Task: estimate the RPBE//rev-vdW-DF2 result for the reaction Mo(CH2CHCH2)Cp(CO)2* + O* → MoCp(CO)2* + CH2CH(CH2)O* on Mo(111) (remark: this method puts whole depositions too far uphill).
Answer: reaction energy with each species adsorbed separately 0.53 eV

Q: What does rev-vdW-DF2 give for the elementary step HCl* → Cl* + H* on the Si-terminated NbSi2(10-12) surface bearing 9.1 pre-adsorbed Cl per nm² (1.53 nm² cell) (remark: not checked against measurements; the surface itself rearranges; the layer rearranges into a lower form than its reference; the layer rearranges into a higher form than its reference, and a lower one may exist; the layer has a lower arrangement that the search missed; the search may have missed a lower arrangement of the layer; may include a further rebuilding of the surface)?
A: The reaction energy with each species adsorbed separately is -1.11 eV.

Q: What does r2SCAN+rVV10//rev-vdW-DF2 give for the reaction Hf(NH2)CpCl* → Hf(NH2)(Cp)* + Cl* on Hf/N-terminated HfN(100) (remark: this method puts whole depositions too far uphill)?
A: The reaction energy with each species adsorbed separately is 0.01 eV.

Task: estimate the optB88-vdW//rev-vdW-DF2 result for the elementary step CH2C(O)CHC(O)O* + * → CH2C(O)CHCO* + O* on Pt(111) (remark: not checked against measurements).
Answer: reaction energy with each species adsorbed separately 0.20 eV

Task: estimate the rev-vdW-DF2 result for HCOOH* → HCOO* + H* on Ru(0001) precovered with 1.3 hfac nm⁻² (1.59 nm² cell, hfac: hexafluoroacetylacetonate) (remark: not checked against measurements; an adsorbed state may be short-lived).
Answer: reaction energy with each species adsorbed separately -0.89 eV

Q: What does r2SCAN+rVV10//rev-vdW-DF2 give for the reaction NH3* + O* → NH2* + OH* on Si-terminated Mo5Si3(110) (remark: not checked against measurements)?
A: The reaction energy with each species adsorbed separately is -0.14 eV.

Q: What does r2SCAN+rVV10 give for the ligand transfer O* + BF3 → O-BF2* + F*, which hands F to a top Y atom (originally bonded to 5 O) on Y2O3 (bixbyite), (111) surface, no adsorbates (1.94 nm² cell) (remark: not checked against measurements; the ligand ends on another atom)?
A: The reaction energy ΔE_r from the isolated reactants to the product is -2.95 eV.

Task: estimate the RPBE//rev-vdW-DF2 result for the reaction Me-amd* → CH3NC(CH3)NCH2* + H* on Al/Cu-terminated η2-CuAl(001) (axes b < c < a) (Me-amd: N,N'-dimethylacetamidinate) (remark: not checked against measurements).
Answer: reaction energy with each species adsorbed separately 0.31 eV

Q: What does HSE06-D3(BJ)//r2SCAN+rVV10 with a ωB97M-V cluster correction give for the etch step (*Si)SiI3 + I(g) → *Si• + SiI4(g) (I• breaking the last Si-Si back bond; once the site has reacted with 2 HI) on Si(111) with one H on each top Si atom (1.15 nm² cell) (remark: not checked against measurements; other bonds change too; without the halogen atom's spin-orbit coupling)?
A: The reaction energy at infinite separation of both reactants and products is -1.08 eV.

Q: What does rev-vdW-DF2//r2SCAN+rVV10 give for the reaction Sb(CH3)3(g) → Sb(CH3)2* + CH3* (dissociative adsorption) at two atoms of one trimer (bare As and bare As) on clean GaAs(111)B-(2×2) surface (1.66 nm² cell) (remark: not checked against measurements; other bonds change too)?
A: The overall reaction energy, from the separated reactants to the product is 0.51 eV.

Task: estimate the r2SCAN+rVV10//rev-vdW-DF2 result for the reaction RuCl2* + H* → RuCl* + HCl* on Al/Ru-terminated RuAl(110) (remark: this method puts whole depositions too far uphill; the slab's lower magnetic state isn't used).
Answer: reaction energy with each species adsorbed separately 1.62 eV

Task: estimate the rev-vdW-DF2//r2SCAN+rVV10 result for the reaction F* + H* → HF(g) (recombinative desorption) at neighbouring atoms of two dimers in one row (Si-F and Ge-H) on otherwise bare Si(001)-2×1 (2.36 nm² cell) (remark: not checked against measurements; the reference surface relaxed to a lower form).
Answer: reaction energy to the separated products 2.02 eV, reaction energy with the products still adsorbed 1.93 eV and energy change on desorption of the product molecule (adsorbed → gas) 0.09 eV

Task: estimate the rev-vdW-DF2 on r2SCAN+rVV10 geometries result for the reaction Ga-O + HBr → Ga-Br + H-O of one molecule with one Ga-O bond in vitreous InGaZnO4 (at one 1.87 Å bond picked for a low transition state, with the attacked Ga bonded to 5 O, and the leaving O to 2 Ga and 1 Zn at angles of 115° and 123° to the bond) (remark: the same calculation in r2SCAN+rVV10 missed its lab check on reaction energies; a learned potential made the glass; other bonds change too; the search is unsure in glasses with a metal; the molecule falls apart with no barrier; the attacked bond doesn't fully break; includes a lasting rearrangement of the glass).
Answer: reaction energy relative to the gas-phase molecule and the pristine glass (negative = exothermic) 0.00 eV

Task: estimate the RPBE//rev-vdW-DF2 result for the reaction Ir(C2H4)2(Cp)* + O* → Ir(C2H4)2* + cyclo[CH(O)CHCHCHCH]* on Ir(100) (remark: this method puts whole depositions too far uphill; a bond is so stretched that an adsorbate may be little more than its pieces).
Answer: reaction energy with each species adsorbed separately -2.59 eV

Task: estimate the r2SCAN+rVV10 result for the etch step (*N)2(*NH)SiCl + H2O(g) → (*N)2SiCl(OH)···*NH2 (H2O adding across the Si-N back bond (to *NH)) on β-Si3N4(0001) with 6.0 Cl and 6.0 NH per nm² (1.50 nm² cell) (remark: not checked against measurements; other bonds change too; the product isn't quite the equation's).
Answer: energy of the product state with respect to the non-interacting reactants -0.04 eV

Q: What does r2SCAN on r2SCAN+rVV10 geometries give for the reaction Si-O + HCl → Si-Cl + H-O of one molecule with one Si-O bond in SiO2 (amorphous, ordinary density, from bond switching) (at one 1.62 Å bond picked as typical, with the attacked Si bonded to 4 O, and the leaving O to 2 Si at an angle of 156° to the bond) (remark: the same calculation in r2SCAN+rVV10 missed its lab check on reaction energies; the glass is a bond-switching model; the attacked bond doesn't fully break)?
A: The reaction energy relative to the gas-phase molecule and the pristine glass (negative = exothermic) is 1.50 eV.

Task: estimate the RPBE//rev-vdW-DF2 result for the reaction AlH(dmap)* → Al(dmap)* + H* on Al-terminated NiAl(100) (dmap: 1-dimethylamino-2-propoxide) (remark: this method puts whole depositions too far uphill).
Answer: reaction energy with each species adsorbed separately -0.11 eV

Q: What does RPBE//rev-vdW-DF2 give for the reaction SiF3N(CH3)2* → SiF2N(CH3)2* + F* on Si-terminated ZrSi2(021) (axes c < a < b) (remark: not checked against measurements)?
A: The reaction energy with each species adsorbed separately is -0.38 eV.

Q: What does rev-vdW-DF2 give for the elementary step BHF2* + * → BF2* + H* on Rh(100) (remark: not checked against measurements)?
A: The reaction energy with each species adsorbed separately is -1.15 eV.

Q: What does r2SCAN+rVV10 give for the reaction AsH3(g) → AsH2* + H* (dissociative adsorption; AsH2 goes to the Ge atom and H to the P atom) at the two atoms of one dimer (bare Ge and bare P) on adsorbate-free Ge(001)-(2×1) (2.56 nm² cell) (remark: not checked against measurements)?
A: The overall reaction energy, from the separated reactants to the product is -1.49 eV.

Task: estimate the r2SCAN+rVV10//rev-vdW-DF2 result for cyclo[CH(SiI3)CHCHCHCH]* → cyclo[CH(SiI2)CHCHCHCH]* + I* on the Mo/Si-terminated tetragonal MoSi2(110) surface (remark: not checked against measurements).
Answer: reaction energy with each species adsorbed separately -1.64 eV

Q: What does r2SCAN+rVV10//rev-vdW-DF2 give for the reaction SiH3CH3* → CH3* + SiH3* on Si-terminated Mo3Si(110) precovered with 7.4 CH3 per nm² (1.35 nm² cell) (remark: not checked against measurements; the layer rearranges into a higher form than its reference, and a lower one may exist; the layer rearranges into a lower form than its reference; the layer has a lower arrangement that the search missed)?
A: The reaction energy with each species adsorbed separately is 0.61 eV.

Q: What does RPBE//rev-vdW-DF2 give for the elementary step CHCH2NH2* → CCH2NH2* + H* at the Co/Si-terminated (110) surface of CoSi2 (remark: not checked against measurements)?
A: The reaction energy with each species adsorbed separately is 0.73 eV.

Task: estimate the rev-vdW-DF2//r2SCAN+rVV10 result for the ligand transfer F* + Al(CH3)3 → CH3* + AlF(CH3)2, which hands CH3 to a top Al atom (originally bonded to 2 O and 2 F; already with 1 CH3 in place of as many F) on fluorinated alpha-Al2O3(0001), 10.2 F/nm² (1.37 nm² cell) (remark: not checked against measurements; the ligand ends on another atom; the starting surface has a lower form).
Answer: ΔE_r from the lowest-energy bound state found to the separated products 1.67 eV

Q: What does RPBE//rev-vdW-DF2 give for SiCl2CH3(ads) → SiClCH3(ads) + Cl(ads) on C54-TiSi2(131) (Si/Ti termination, a < b < c) (remark: not checked against measurements)?
A: The reaction energy with each species adsorbed separately is -0.47 eV.

Task: estimate the HSE06-D3(BJ)//r2SCAN+rVV10 result for the reaction GaCl2* → GaCl* + Cl* (decomposition of an adsorbed fragment; the group's Cl moves to a surface Al atom that is three or more bonds from its site, and its Ga atom bonds to a surface N atom that is two bonds from its site) at two bonded surface atoms (Al-H and N-GaCl2) on AlN(10-10), otherwise clean (1.23 nm² cell) (remark: not checked against measurements; the initial surface has a lower form; the surface rearranged as it relaxed).
Answer: total-energy change on reaction -0.54 eV

Task: estimate the r2SCAN+rVV10//rev-vdW-DF2 result for the reaction Al(CH3CH(CH2)CH3)3Cl* + Co(tmeda)Cl* → Co(CH3CH(CH2)CH3)(tmeda)Cl* + Al(CH3CH(CH2)CH3)2Cl* on Al/Co-terminated CoAl(110) (tmeda: tetramethylethylenediamine) (remark: this method puts whole depositions too far uphill; the energy of spin polarization is rev-vdW-DF2's; a bond is so stretched that an adsorbate may be little more than its pieces; the slab's lower magnetic state isn't used).
Answer: reaction energy with each species adsorbed separately -0.34 eV

Q: What does HSE06-D3(BJ)//r2SCAN+rVV10 give for the etch step (*Ge)(*GeH)2Ge(NH2) + HCl(g) → (*Ge)(*GeH)GeCl(NH2) + *GeH2 (HCl breaking the Ge-Ge chain bond) on H-terminated Ge(110) (one H per surface Ge atom) (1.36 nm² cell) (remark: not checked against measurements)?
A: The energy of the product state with respect to the non-interacting reactants is 0.78 eV.

Task: estimate the r2SCAN on r2SCAN+rVV10 geometries result for the reaction La-O + NH3 → La-NH2 + H-O of one molecule with one La-O bond in vitreous La2Si2O7 (lowest found in a search over such bonds) (remark: the same calculation in r2SCAN+rVV10 missed its lab check on reaction energies; a learned potential made the glass; the search is unsure in glasses with a metal; the attacked bond doesn't fully break).
Answer: reaction energy relative to the gas-phase molecule and the pristine glass (negative = exothermic) -0.15 eV

Task: estimate the rev-vdW-DF2 result for the elementary step Si2H6(ads) → SiH3SiH2(ads) + H(ads) on CH2CHCH2-precovered (2.9 nm⁻²) δ-Ni2Si(100) with Ni termination, indexed in the b < a < c setting (1.05 nm² cell) (remark: not checked against measurements; the layer rearranges into a higher form than its reference, and a lower one may exist; it may split as it lands; an adsorbate has partly split).
Answer: reaction energy with each species adsorbed separately -0.25 eV

Q: What does optB88-vdW//rev-vdW-DF2 give for the reaction HfCpCl3* + SiCl3* → HfCpCl2* + SiCl4* on Si-terminated HfSi(210) (axes b < c < a) (remark: this method puts whole depositions too far uphill)?
A: The reaction energy with each species adsorbed separately is 1.92 eV.

Q: What does RPBE//rev-vdW-DF2 give for the reaction Al(N(CH3)2)2(iPr-amd)* → Al(N(CH3)2)(iPr-amd)* + N(CH3)2* on Al-terminated Ni2Al3(10-11) (iPr-amd: N,N'-diisopropylacetamidinate) (remark: this method puts whole depositions too far uphill)?
A: The reaction energy with each species adsorbed separately is -0.56 eV.